Computed values

With ωB97M-V/C-PCM//B3LYP-D4, we obtain for the formation of SiH3(OH) and GeF4 from HF and GeF3(OSiH3) in aqueous solution (1 M undissociated species in pure water, implicit solvent only) (remark: checked against only a few measurements) a Gibbs free energy of reaction at 25 °C of 3.7 kJ mol⁻¹. Calculations on the aqueous reaction HF + H15FSi10 (SMILES F[Si]12[SiH2][SiH]3[SiH2][SiH]([SiH2][SiH]([SiH2]3)[SiH2]1)[SiH2]2) → H16F2Si10 (SMILES F[Si]1(F)[SiH2][SiH]2[SiH2][SiH]([SiH3])[SiH2][SiH]([SiH2]2)[SiH2]1) (undissociated molecules at 1 mol/L in pure water, no explicit solvent) with DLPNO-CCSD(T)/CBS//B3LYP-D4 plus ωB97M-V/SMD solvation (remark: checked against only a few measurements; the continuum hydrates HF too weakly) yield a Gibbs free energy of reaction at 25 °C of -80.1 kJ mol⁻¹. With DLPNO-CCSD(T)/CBS//B3LYP-D4 plus ωB97M-V/SMD solvation, we obtain for the formation of H2O and SnH3(OGeH3) from H2O2 and SnH3(GeH3) in aqueous solution (1 M undissociated species in pure water, implicit solvent only) (remark: checked against only a few measurements) a Gibbs free energy of reaction at 25 °C of -341.9 kJ mol⁻¹. With DLPNO-CCSD(T)/CBS//B3LYP-D4 plus ωB97M-V/SMD solvation, we obtain for the forward reaction of the aqueous equilibrium H2O + [GeF5]⁻ ⇌ HF + [GeF4(OH)]⁻ (1 M undissociated species in pure water, implicit solvent only) (remark: checked against only a few measurements; the continuum hydrates HF too weakly) a Gibbs free energy of reaction at 25 °C of 19.6 kJ mol⁻¹. With r2SCAN-D4/SMD//B3LYP-D4, we obtain for the aqueous reaction H2O2 + Sc(OH)2(OSc(OH)2(H2O))(H2O) → Sc(OH)2(OOH)(H2O) + Sc(OH)3(H2O) (undissociated molecules at 1 mol/L in pure water, no explicit solvent) (remark: checked against only a few measurements) a Gibbs free energy of reaction at 25 °C of 19.3 kJ mol⁻¹. With DLPNO-CCSD(T)/CBS//B3LYP-D4 plus ωB97M-V/SMD solvation, we obtain for the formation of CH3(NH2) and SiF(OH)3 from HF and Si(OH)3(CH2NH2) in aqueous solution (1 M undissociated species in pure water, implicit solvent only) (remark: checked against only a few measurements; the continuum hydrates HF too weakly) a Gibbs free energy of reaction at 25 °C of -154.6 kJ mol⁻¹. With PBE0-D3(BJ)/SMD//B3LYP-D4, we obtain for the aqueous reaction H2O + Si(OH)3(OSi(OH)(OSi(OH)3)2) → Si(OH)4 + Si(OH)3(OSi(OH)2(OSi(OH)3)) (1 M undissociated species in pure water, implicit solvent only) (remark: checked against only a few measurements) a Gibbs free energy of reaction at 25 °C of 20.3 kJ mol⁻¹. With ωB97M-V/SMD//B3LYP-D4, we obtain for the forward reaction of the aqueous equilibrium H2O + [Si(OH)3(BH3)]⁻ ⇌ Si(OH)4 + [BH4]⁻ (1 M undissociated species in pure water, implicit solvent only) (remark: checked against only a few measurements) a Gibbs free energy of reaction at 25 °C of -109.1 kJ mol⁻¹ and an electronic energy of reaction of -95.2 kJ mol⁻¹.